Computed values

Task: estimate the rev-vdW-DF2 result for Ir(acac)(CO)2 coadsorbed with preadsorbed Al (4.4 per nm²) on Ir(211) (1.82 nm² cell, acac: acetylacetonate) (remark: an adsorbed state may be short-lived).
Answer: nearest-neighbour Ir_ads–Al_surf distance 2.58 Å, d_min(Ir_ads-Ir_surf) 2.65 Å, nearest-neighbour O_ads–Ir_surf distance 2.26 Å, nearest-neighbour O_ads–Al_surf distance 1.77 Å, nearest-neighbour C_ads–Ir_surf distance 1.98 Å and nearest-neighbour C_ads–Al_surf distance 2.29 Å